We ran GFN1-xTB (tight binding) on a neutral carbon antisite on the germanium site (C_Ge) (next to 4 Ge) in C1 Ge3 (space group P-4m2, tetragonal) (32-atom simulation cell) and found that its DOS within ~0.4 eV of E_F is 0.069 states/eV per atom.

When ordered CsI0.25Br0.75 (space group Im-3m, cubic) is calculated with PBE, the bulk modulus K is 11 GPa.

When a neutral silicon vacancy (V_Si) (next to 2 Si and 2 Sn) in ordered Si0.5Ge0.25Sn0.25 (space group Pmm2, orthorhombic) (in-plane biaxial strain of +2%, (001)-oriented ({001} in the tetragonal setting), supercell size 32 atoms) is calculated with revTPSS, the calculated energy of the lowest unoccupied state relative to the highest occupied state is 0.000 eV.

When a neutral Zn vacancy (site 4 of 4) in MgZn2O3 (space group P3m1) (36-atom cell, from the pure elements) is calculated with PBEsol, the E_form is 5.5 eV.